Simulation summary

PET-OMat-S (machine-learned potential) predicts that the Ga2BAs3 (100) surface [Imm2, no. 44] (3.8 Å thick) has a surface energy per unit area of 0.45 J m-2. DFT-PBEsol gives NbMoN2 (niobium molybdenum nitride) [P-6m2, no. 187] a lowest zone-centre optic mode frequency (negative when imaginary) of 162.4 1/cm. DFT-PBE predicts that Ba2TiSnO6 (barium titanium tin oxide) [Fm-3m, no. 225] has a lattice parameter a of 8.197 Å. DFT-PBE gives the alpha-Bi2Pd (001) surface [C2/m, no. 12] (16.8 Å thick) a surface energy per unit area of 0.41 J m-2. DFT-PBEsol gives the (110) surface of TaC [F-43m] (6.8 Å film) a surface energy per unit area of 2.40 J m-2. Experimentally, TaC (phase not stated) has a mean surface energy of 1.29 J/m² (1373 K). DFT-r2SCAN predicts that ordered In0.8Al0.2P0.4As0.6 [Cm, no. 8] has an effective mass of electrons of 0.06 m_0. HSE06@PBE predicts that a neutral Nb vacancy (VNb) in YNbO4 (yttrium orthoniobate) [P21, no. 4] (24-atom simulation cell) has a calculated largest energy gap near the Fermi level of 3.045 eV, a calculated HOMO-LUMO energy gap ΔEHL of 3.045 eV, a total spin moment per cell of 1 μ_B and a largest single-site spin moment (m_max) of 0.370 μ_B. When undoped YNbO4 (C2/c) is measured, the optical gap is 4.3 eV (luminescence excitation spectrum). DFT-HSE06 predicts that a sheet of MoW3P4Br4 has a calculated energy band gap of 0.85 eV.